Fe2NiTe2, Ga-on-Fe substitution in a sheet, site fraction 1/8 by DFT (r2SCAN) (remark: doubtful) → substitution energy 0.3 eV
Ta2TiSi3C6 (P3m1), N-on-C substitution (site 5 of 6), site fraction 1/18 by BEEF-vdW (remark: doubtful: it includes the strain energy of another functional's geometry) → substitution energy -1.4 eV
Ag6InSn (P-6m2), Sb-on-Sn substitution, site fraction 1/6 by DFT (r2SCAN) → substitution energy 0.2 eV
U3Fe2Si7 (P2/m), Zr-on-U substitution (next to 2 Fe and 12 Si), site fraction 1/6 by DFT (LDA) (remark: doubtful: it includes the strain energy of another functional's geometry) → substitution energy -0.7 eV
Ti4SiN2 (Cmcm), C-on-N substitution, site fraction 1/12 by DFT (PBEsol) → substitution energy 1.9 eV
hexagonal TaB2, Ti-on-Ta substitution, site fraction 1/8 by DFT (r2SCAN) → substitution energy -1.7 eV
NiCl2 (P63mc), Se substituting for Cl (site 2 of 2), 1 in 16 by PET-OMat-S (machine-learned potential) (remark: doubtful: it includes the strain energy of another functional's geometry) → substitution energy 1.6 eV
ordered Sn0.0625Si0.4375Ge0.5 (P-4m2), Pb-on-Si substitution (site 3 of 4), site fraction 1/14 by SevenNet-0 (machine-learned potential) → substitution energy 1.1 eV
Zr2AuAg (I4/mmm), In-on-Au substitution, site fraction 1/8 by DFT (LDA) (remark: doubtful: it includes the strain energy of another functional's geometry) → substitution energy 0.4 eV
PtPd9Ag2 (P4/mmm), Cd-on-Ag substitution, site fraction 1/4 by hybrid DFT (HSE06) → substitution energy -1.4 eV
ordered In0.375Al0.625P0.125As0.875 (Cm), Ge-on-Al substitution (site 2 of 5), site fraction 1/15 by DFT (r2SCAN) → substitution energy 2.0 eV
SrPd4Si (Pmma), Ba substituting for Sr, 1 in 4 by MS0 (remark: doubtful: it includes the strain energy of another functional's geometry) → substitution energy 0.4 eV
Cd2Zn3O5 (Imm2), Cu substituting for Zn (site 1 of 2), 1 in 9 by DFT (PBEsol) → substitution energy 2.6 eV
ordered In0.4Al0.6P (Cm), Zn-on-Al substitution (site 2 of 3), site fraction 1/9 by DFT (r2SCAN) → substitution energy 1.6 eV
RhSbS3, Ni substituting for Rh in a sheet, 1 in 8 by optB86b-vdW (remark: doubtful: it includes the strain energy of another functional's geometry) → substitution energy 0.6 eV
HNiOCl (Cm), Sb-on-Ni substitution, site fraction 1/9 by BEEF-vdW (remark: doubtful: it includes the strain energy of another functional's geometry) → substitution energy 0.3 eV